Computed values

We ran RPBE//r2SCAN+rVV10 on the removal of one surface atom as GaF3(g) on HF/a-InGaZnO₄ (coverage 12.0 nm⁻², clean starting surface) (1.16 nm² cell) (remark: not checked against measurements; a rebuilt layer, which a real surface needn't reach; an upper bound; one patch of a glass that a learned potential made) and found that its energy required for removal at the least strongly held site found, any ligands being taken from the surface is 1.81 eV.
When a Co atom (bonded to 6 C, and to Si of the surface) of intact adsorbed CoCp(CO)2 on bare (100)-oriented silicon surface with asymmetric dimers in a primitive (2×2) pattern (coverage 0.85 per nm²) is calculated with r2SCAN on r2SCAN+rVV10 geometries (remark: partly dissociated, with a bond stretched by over 18%; less sure, as electrons probably drifted into a level that the hole pulls down), the Q_Bader of Co (final state, incl. core-hole charge) is 0.29 e and the increase in the adsorbate's Bader electron population with the core hole (an overestimate of the charge transfer) is 0.40.
We ran ωB97M-V//ωB97X-D3(BJ) on the fragmentation of gaseous Sn(GeH₃)Cl₃ into SnCl₃ and GeH₃⁻ upon electron capture (remark: not checked against measurements) and found that its thermodynamic threshold (T = 0 K) is 0.99 eV.
When an O atom (bonded to 2 In and 1 Ga; to 3 In and 1 Ga without the defect; 3.20 Å from the defect) at interstitial H (charge -1; as a hydroxyl; nearest metals Ga at 2.5 Å, Ga at 2.6 Å, In at 2.8 Å, Ga at 3.1 Å and Ga at 3.1 Å) in a-In–Ga–Zn–O with cation ratio In:Ga:Zn = 2:1:1 is calculated with r2SCAN (remark: such values missed their lab check; a learned potential made the glass; it may ionize in a larger cell; metals trap two of the electrons, and in HSE06 such forms are almost never as stable as charge +1; includes a lasting rearrangement of the glass), the ¹⁷O C_Q is 3.46 MHz and the EFG asymmetry parameter η is 0.86.
When the Si adatom on Si-terminated B20 RhSi(111) (ideal cut, lowest-energy termination) is calculated with r2SCAN + transition-state theory with r2SCAN vibrations (remark: this method missed its lab check on pure metals' adatoms; this ideal face wouldn't be stable in equilibrium), the log10 of the defect diffusivity in cm²/s at 300 °C is -9.6, the common logarithm of the surface mass-transport product δD (cm³/s) in stoichiometric material at 100 °C is -33.3, the common logarithm of the surface mass-transport product δD (cm³/s) in stoichiometric material at 300 °C is -24.9 and the common logarithm of the surface mass-transport product δD (cm³/s) in stoichiometric material at 400 °C is -22.6.
When the reaction O-H* + MoOCl4 → O-MoOCl3* + HCl at a full inhibitor layer of aniline (bound by aniline + OH* → C6H6N* + H2O; 4.5 per nm²) on OH-terminated amorphous Al₂O₃ (7.2 OH nm⁻²) (1.11 nm² cell) is calculated with optB88-vdW//r2SCAN+rVV10 (remark: not checked against measurements; from a constrained structure, not a true saddle; one patch of a glass that a learned potential made; the adsorbed precursor is ionized, so this holds only at about one per cell; the slab has a lower form), the energy barrier with respect to the adsorbed state is 3.38 eV.
When the gas-phase dissociative ionization e⁻ + CH3CHF2 → CH3CHF⁺ + F + 2 e⁻ (parent molecule: 1,1-difluoroethane) is calculated with PBE0-D3(BJ)//ωB97X-D3(BJ), the thermodynamic threshold (T = 0 K) is 12.93 eV.
When a Si atom (in C3H9Si; bonded to 3 C, and to N of the surface) of reacted SiMe3(NMe2) (split into C3H9Si (on N) and C2H6N (on Ta)) on bare cubic TaN(100), distorted (coverage 0.65 per nm²) is calculated with PBEsol ΔSCF on r2SCAN+rVV10 geometries (remark: not checked against measurements; the thin slab distorts; the surface is metastable, as it has a lower form; the slab is probably too thin, so it may be 0.4 eV off; other products may be lower), the core-level Si 2p3/2 binding-energy shift (relative to Si bonded to N and 3 C in gaseous SiMe3(NMe2), after adding the adsorbate-free surface's work function) is -1.08 eV.
When the gas-phase reaction cyclo[CH(CH3)CH2CH2CH2CH2] → cyclo[CH(CH3)CH2CH2CHCH] + H2 is calculated with r2SCAN+rVV10//PBE0-D3(BJ) (remark: not checked against measurements), the reaction enthalpy ΔrH at T = 298 K is 117.6 kJ/mol.
We ran HSE06 on r2SCAN geometries on a Ga atom (neighbours O at 1.82, 1.85, 1.86 and 1.93 Å; nearest metal Ga at 2.83 Å; 4.56 Å from the defect) at an O vacancy (charge +1; the missing O was bonded to 2 Ga and 1 Zn; nearest metals Ga at 1.8 Å, Zn at 2.1 Å, Ga at 2.6 Å, Zn at 3.2 Å and Ga at 3.5 Å) in a-Ga-Zn-O (cation ratio Ga:Zn = 1:1) (remark: not checked against measurements; a learned potential made the glass; this method's Ga and In couplings were 30 to 70% too small in two measured radicals; the isotropic part lacks core polarization; this form is never the stable one in HSE06) and found that its isotropic hyperfine parameter for ⁶⁹Ga is 83.8 MHz, its gallium-69 principal hyperfine value of least magnitude is 80.2 MHz, its ⁶⁹Ga hyperfine principal value (intermediate in magnitude) is 80.5 MHz and its principal ⁶⁹Ga hyperfine coupling constant of largest magnitude is 90.7 MHz.
We ran r2SCAN+rVV10//rev-vdW-DF2 on the reaction Ni(Cp)* → Ni(cyclo[CCHCHCHCH])* + H* on Al/Ni-terminated NiAl(110) (remark: the same calculation in rev-vdW-DF2 missed its lab check) and found that its forward barrier Ea,fwd, referenced to the adsorbed reactant is 1.90 eV.
We ran r2SCAN + T-matrix and Boltzmann transport on the Cl_O defect in wurtzite BeO (space group P6₃mc, #186) (charge +1, no free-carrier scattering, 1e20 defects/cm³) (remark: this method missed its lab check on dopants that give free carriers; the defect's scattering is probably a little low) and found that its mean phonon relaxation rate due to defect scattering at 3 THz is 0.47 ns⁻¹, its mean phonon relaxation rate due to defect scattering at 4 THz is 1.9 ns⁻¹, its mean phonon relaxation rate due to defect scattering at 6 THz is 24 ns⁻¹, its mean phonon relaxation rate due to defect scattering at 8 THz is 170 ns⁻¹, its mean phonon relaxation rate due to defect scattering at 12 THz is 87 ns⁻¹ and its mean phonon relaxation rate due to defect scattering at 16 THz is 98 ns⁻¹.
When the reaction Hf(CH3)* + F* + CH4(g) → Hf(CH3)2* + HF(g) at a top Hf atom (originally bonded to 6 F) on amorphous HfOF2 (1.39 nm² cell) is calculated with ωB97M-V//r2SCAN+rVV10 (remark: not checked against measurements; one site of one small amorphous model), the reaction energy for uptake of the ligand is 2.51 eV.
We ran ωB97M-V/SMD//B3LYP-D4 with no outer waters on the binding of Br⁻ to [Zn(H₂O)₆]²⁺ in aqueous solution to form [ZnBr(H₂O)₅]⁺ and H₂O (remark: this method missed its lab check; the method's mean absolute error on like measurements is 8.1 log units) and found that its log stability constant (log₁₀ K) at 25 °C is 6.0 and its standard-state reaction Gibbs free energy (25 °C) is -34.1 kJ/mol.
When the Nᵢ defect in IrAl (space group Pm3̄m, #221) (another low site, N next to 4 Al and 2 Ir, 1.50 Å from the nearest ideal Ir site) is calculated with r2SCAN (remark: the real crystal is probably full of vacancies, unlike this ideal one; rough, from a coarse k-mesh), the relaxation volume is 10.4 Å3.
We ran r2SCAN+rVV10 on a freestanding ZrO₂ membrane with (011) faces and 8 cation layers, derived from the polar oIII polymorph (Pca2_1) (polar axis c, with 1 HCl taken up on each face per 38 Å² cell) (remark: not checked against measurements; it may have no barrier to the lower form; only metastable) and found that its d_avg(OH–cation) for 2-fold coordination at the negative polar surface is 2.20 Å and its Bader charge averaged over OH species bonded to 2 cations at the surface with negative bound charge is -0.70 e.
We ran r2SCAN+rVV10 on a single Co adatom on Mo(110) with Si in a quarter of its top layer (remark: functionals disagree on its spin; the added element's arrangement is assumed) and found that its shortest distance to an Mo atom at the transition state of the lowest-barrier hop is 2.43 Å, its saddle-point height over the outermost atom of the clean surface, lowest-energy hopping path is 1.93 Å, its net Bader charge at the saddle point of the lowest-energy hopping path is -0.09 e and its adatom spin moment magnitude (Hirshfeld) at the lowest-barrier hopping saddle point is 2.05 μ_B.
We ran transition-state theory on optB88-vdW//r2SCAN+rVV10 on HfCl4 adsorbed on a full inhibitor layer of tris(dimethylamino)(methyl)silane (bound by SiMe(NMe2)3 + H* → SiC5H15N2* + C2H7N; 1.4 per nm²) on OH-terminated amorphous SiO₂ (4.1 OH nm⁻²) (1.45 nm² cell, gas at 10 Pa) (remark: not checked against measurements; one patch of a glass that a learned potential made; the slab has a lower form; with estimated vibrations) and found that its log10 of the fractional coverage of physisorbed or chemisorbed intact molecules in equilibrium with the gas at 250 °C, not counting reactions is -4.9.
When gaseous AsH(OMe) (name: hydrido(methoxo)arsenic) is calculated with binary-encounter-Bethe (BEB) theory on Hartree-Fock orbitals with an ωB97M-V threshold (remark: not checked against measurements), the maximum total ionisation cross section by electron impact is 8.38 Å² and the electron energy at the ionization cross section maximum is 72 eV.
We ran PBEsol ΔSCF on r2SCAN+rVV10 geometries on an N atom (in C6H18HfN3; bonded to 2 C and Hf; one of 2 alike) of the adsorbed product of the step Hf(NMe2)4 → Hf(NMe2)3* + NMe2* on clean (110)-oriented InP surface (coverage 0.68 per nm²) (remark: its lab check passed, but had no case like this; the product may have lower forms) and found that its N 1s core-electron binding energy (CEBE) from the adsorbate-free substrate's vacuum level on a scale anchored to one measured line is 403.38 eV.
When gadolinium-doped zinc blende Al₀.₇₅Sc₀.₂₅N, 12.5 at.% on the cation sublattice (stress-free, one quasi-random Al30Sc12Gd6N48 cell) is calculated with HSE06 on r2SCAN+rVV10 geometries (remark: not checked against measurements; 4f levels left out), the valence band edge relative to the wurtzite VBM, with levels aligned at the anions is -0.08 eV and the CBM relative to wurtzite CBM (aligned at the anions) is -0.66 eV.
We ran PBE0-D3(BJ)/SMD//B3LYP-D4 with no outer waters and a literature proton hydration energy on the proton dissociation step [Ru(C₃H₄N₂)(H₂O)₅]^2+ <=> [Ru(C₃H₄N₂)(OH)(H₂O)₄]^+ + H^+ in water (ligand, in any protonation state: pyrazole) (remark: the same calculation in ωB97M-V/SMD missed its lab check; the method's mean absolute error on like measurements is 4.1 log units) and found that its −log Ka at 25 °C is 10.5.
When the gas-phase reaction MoO2Br2 + cyclo[NHSiH2NHSiH2] → MoO2(cyclo[NSiH2NHSiH2])Br + HBr (second reactant: a molecular model of a silazane ring of two Si; surface modeled: silicon nitride) is calculated with transition-state theory with Eckart tunneling on r2SCAN-D4//ωB97X-D3(BJ) (remark: not checked against measurements; a structure keeps a stray imaginary mode), the log10 of the high-pressure-limit rate constant (cm³ molecule⁻¹ s⁻¹) at 100 °C is -20.7, the log10 of the high-pressure-limit rate constant (cm³ molecule⁻¹ s⁻¹) at 200 °C is -19.5, the log10 of the high-pressure-limit rate constant (cm³ molecule⁻¹ s⁻¹) at 300 °C is -18.7 and the log10 of the high-pressure-limit rate constant (cm³ molecule⁻¹ s⁻¹) at 400 °C is -18.1.
When a slab model of the tetragonal Hf₀.₅Zr₀.₅O₂ (100) surface (P42/nmc, free-standing, 8 cation layers) (indexed on a 3.6 × 3.6 × 5.2 Å cell, Hf and Zr in alternate planes, at -3% biaxial strain, bare) is calculated with r2SCAN+rVV10 (remark: not checked against measurements; the film left that phase as it relaxed, and what it became depends on the search), the average M–O_2c bond length at the higher-vacuum-level surface is 2.03 Å, the ⟨q_Bader⟩ of O bound to 2 cations at the higher-E_vac surface is -1.24 e, the average M–O_3c bond length at the higher-vacuum-level surface is 2.13 Å and the ⟨q_Bader⟩ of O bound to 3 cations at the higher-E_vac surface is -1.30 e.